First-principles data

Q: What does LDA on r2SCAN+rVV10 geometries give for a shorted capacitor of monoclinic (P21/c) HfO2 (001) between Ir(110) electrodes (8 cation planes thick, clamped to the polar phase's lattice, twofold axis a along the polar phase's long axis, fcc Ir strained to fit the film, abrupt single-domain model) (remark: not checked against measurements)?
A: The relative energy E_rel (reference: same electrode/film/electrode stack with a polar film) is -31 meV per formula unit and the interface-and-field contribution to the energy relative to the polar capacitor is 0.14 J/m^2.

Q: What does r2SCAN+rVV10 give for a shorted capacitor of monoclinic (P21/c) Hf0.5Zr0.5O2 (001) between Ni(001) electrodes (8 cation planes thick, ordered alloy, clamped to the polar phase's lattice, twofold axis a along the polar phase's long axis, fcc Ni strained to fit the film, abrupt single-domain model) (remark: not checked against measurements)?
A: The relative energy E_rel (reference: same electrode/film/electrode stack with a polar film) is -43 meV per formula unit and the interface-and-field contribution to the energy relative to the polar capacitor is -0.08 J/m^2.

Task: estimate the LDA on r2SCAN+rVV10 geometries result for a shorted Ir(110)/t-ZrO2(100) (P42/nmc)/Ir(110) capacitor (8 cation planes, film clamped to the polar phase's lattice, pseudocubic indices, fourfold axis in-plane along the polar phase's long axis, fcc Ir strained to the film, abrupt single-domain model) (remark: not checked against measurements).
Answer: relative energy E_rel (reference: same electrode/film/electrode stack with a polar film) 39 meV per formula unit and interface-and-field contribution to the energy relative to the polar capacitor 0.06 J/m^2

Task: estimate the PBEsol with a finer k-mesh on r2SCAN+rVV10 geometries result for a shorted capacitor of monoclinic (P21/c) ZrO2 (001) between N-ended TiN(111) electrodes (8 cation planes thick, clamped to the polar phase's lattice, twofold axis a along the polar phase's long axis, rock-salt TiN strained to fit the film, abrupt single-domain model) (remark: not checked against measurements; the film didn't stay uniform, so its phase and any polarization are only the starting ones; an electrode reconstructed; an electrode reconstructed in the reference capacitor).
Answer: relative energy E_rel (reference: same electrode/film/electrode stack with a polar film) -27 meV per formula unit